DFT results

RbTlTe2 (P63/mmc) was studied in PBE (remark: doubtful: it includes the strain energy of another functional's geometry), where its formation energy equals -0.37 eV/atom.

TaNb3As2Bi2 (Cm) was studied in PBE, where its formation energy equals -0.14 eV/atom.

Y7GaN8 (P-6m2) was studied in PET-OMAD-S (machine-learned potential), where its formation energy equals -1.53 eV/atom.

Cu3Au-type TiZn3 was studied in SevenNet-0 (machine-learned potential), where its formation energy equals -0.23 eV/atom.

Li2Ni2SnO6 (Cmce) was studied in PBE+U, where its formation energy equals -1.65 eV/atom.

Within PBEsol, GaAl2N3 (P3m1) (ordered P3m1 structure with 17% unlike-atom pairs) is found to have a formation energy of -1.17 eV/atom.

Within vdW-DF-C09, Pb2ZrTiO6 (Amm2) (remark: doubtful: it includes the strain energy of another functional's geometry) is found to have a formation energy of -2.68 eV/atom.

Within r2SCAN, Pb2HfSnO6 (P4mm) is found to have a formation energy of -2.23 eV/atom.

A two-dimensional crystal of GeSb2Se2Te2 was studied in PBEsol, where its formation energy equals -0.16 eV/atom.

InGaSe3 (P63/mmc) was studied in PBE, where its formation energy equals -0.38 eV/atom.

Within r2SCAN, Ti2CN (Cm) is found to have a formation energy of -1.55 eV/atom.

Within PBEsol, Sn3GePb3 (Cm) is found to have a formation energy of 0.17 eV/atom.